PbGa2O4 (Ama2), temperature: 200 by r²SCAN → max. principal κL (200 K, BTE, r2SCAN) 1.73 W/m-K, minimum over directions of the lattice thermal conductivity κl at 200 K from r2SCAN Boltzmann transport 1.39 W/m-K, lattice thermal conductivity anisotropy ratio κ_max/κ_min at 200 K (BTE, r2SCAN) 1.25, κL (avg., isotopically pure, 200 K, r2SCAN-BTE) 1.56 W/m-K, ⟨Γ/ω⟩ (phonon BTE, r2SCAN, 200 K) 3.2 %, relative coherence contribution to the lattice thermal conductivity at 200 K (BTE, r2SCAN) 15 %